With DFT-r2SCAN, we obtain for NpB4 [P4/mbm] a theoretical density of 9.03 g/cm3, an energy relative to competing phases of -104 meV per atom, an E_coh of 6.42 eV per atom and a total DOS at the Fermi energy of 0.21 per eV per atom. With DFT-r2SCAN, we obtain for DyCuAl3 [I4mm, tetragonal] a theoretical density of 5.68 g/cm3, an energy relative to competing phases of -5 meV per atom and a total DOS at the Fermi energy of 0.24 per eV per atom. With DFT-r2SCAN, we obtain for half-Heusler VCoGe a theoretical density of 7.41 g/cm3, an energy relative to competing phases of -95 meV per atom and an E_coh of 4.80 eV per atom. With DFT-r2SCAN, we obtain for GaO(OH) [R3m, rhombohedral] a theoretical density of 4.85 g/cm3, an energy relative to competing phases of 24 meV per atom and an E_coh of 4.41 eV per atom. Experiment gives GaO(OH) (orthorhombic, Pnma) a density of 5.2 g/cm³.